cubic GaP, interstitial H, charge state -1 / HSE06 / distance from H to Ga (the nearest Ga): 1.74 Å / stretching force constant between H and Ga (the nearest Ga): 3.6 eV/Å² / distance from H to Ga (the 2nd to 4th nearest Ga): 2.36 Å / stretching force constant between H and Ga (the 2nd to 4th nearest Ga): -0.7 eV/Å² / distance from H to P (the 3 nearest P): 2.77 Å / stretching force constant between H and P (the 3 nearest P): 1.5 eV/Å²